First-principles data

[PET-OMat-S+D3(BJ) (machine-learned potential)] C₈H₁₈N₂O₄ (C2/m), external pressure of 4 GPa: softest optical mode frequency at q = 0 (negative if unstable) = -49.71 cm-1
[PET-OMat-S (machine-learned potential)] InPd₂Hf (P4/mmm), uniaxially strained by +0.75% along [100]: softest optical mode frequency at q = 0 (negative if unstable) = 78.99 cm-1
[MACE-MPA-0 (machine-learned potential)] WNiCoCu (F-43m): softest optical mode frequency at q = 0 (negative if unstable) = 158.1 cm-1
[PET-OMat-S (machine-learned potential)] Co2Sb3 (R-3c): softest optical mode frequency at q = 0 (negative if unstable) = 70.33 cm-1
[PBEsol] AlGa₂As₃ (I4̄m2), biaxially strained by +1.2% in the (001) plane: softest optical mode frequency at q = 0 (negative if unstable) = 73.84 cm-1
[PBEsol] NiZrSi₂ (Pmn2₁): softest optical mode frequency at q = 0 (negative if unstable) = 104.9 cm-1
[PET-MAD-S 1.6 (machine-learned potential)] CdLi₂GeSe₃Te (Cm): softest optical mode frequency at q = 0 (negative if unstable) = 51.50 cm-1
[N12] BaB₂PbO₆ (R3̄): softest optical mode frequency at q = 0 (negative if unstable) = 81.50 cm-1